Ti8C4O3 [C2/m, No. 12] by r2SCAN -> elastic tensor component C46 1.4 GPa
Bi2Ba2O5 [P4/mmm, No. 123] by r2SCAN -> elastic tensor component C11 207 GPa, elastic tensor component C12 56.8 GPa, elastic tensor component C13 30.8 GPa, elastic tensor component C33 140 GPa, elastic tensor component C44 11.4 GPa, elastic tensor component C66 56.2 GPa
Cu2Ba3Si4 [C2/m, No. 12] by r2SCAN -> elastic tensor component C44 34.2 GPa, elastic tensor component C55 38.3 GPa, elastic tensor component C66 35.8 GPa, elastic tensor component C15 0.0 GPa, elastic tensor component C25 -5.2 GPa, elastic tensor component C35 -5.7 GPa
Nb5ZrC5 [C2/m, No. 12] by r2SCAN -> elastic tensor component C44 142 GPa, elastic tensor component C55 178 GPa, elastic tensor component C66 138 GPa, elastic tensor component C15 -24.1 GPa, elastic tensor component C25 -0.4 GPa, elastic tensor component C35 25.8 GPa